## tetragonal lanthanum vanadium nitride (La₆VN) (space group I4mm, #107)
DFT-r2SCAN results
average volume per atom: 31.8 Å3/atom

## CaMnBeP2 (space group P4/nmm), (001) surface
DFT-r2SCAN results
E_surf: 0.59 J/m^2

## MgPo (space group P63mc)
DFT-r2SCAN results
relative total energy ΔE of the NaCl-type polymorph: 72 meV per atom

## trigonal yttrium copper zinc arsenide (YCuZnAs₂) (space group P3m1, #156)
DFT-r2SCAN results
theoretical energy band gap: 0.22 eV

## triclinic Cs₇(CN)Cl₆ (space group P1, #1)
diffusion Monte Carlo on cohesion (with LDA's fixed nodes) results
E_coh (DMC): 3.59 eV per atom

## Ca7Pm5Tl2Sn2N4 (space group P2/m), (010) surface
r2SCAN+rVV10 results
E_surf: 1.19 J/m^2

## monoclinic SrVO₃F (space group P2₁/c, #14)
DFT-r2SCAN results
E_f: -3.13 eV per atom

## orthorhombic tantalum rhodium germanide (TaRhGe) (space group Pnma, #62)
r2SCAN+D4 results
shear modulus of elasticity: 104 GPa
Young's modulus of elasticity: 273 GPa

## tetragonal Zr₂Ir₂SbAs (space group P4̄m2, #115)
DFT-r2SCAN results
average volume per atom: 20.2 Å3/atom

## hexagonal Mn-Fe compound MnFe₅ (space group P6₃mc, #186), (112̄1)-oriented surface
DFT-r2SCAN results
E_surf: 2.01 J/m^2

## CaMg5Bi3 (space group P2/m)
DFT-r2SCAN results
E_f: -0.45 eV per atom

## tetragonal VO(AsO₄) (vanadyl arsenate) (space group P4/n, #85)
r2SCAN+rVV10 results
shear modulus of elasticity: 46 GPa
Young's modulus of elasticity: 107 GPa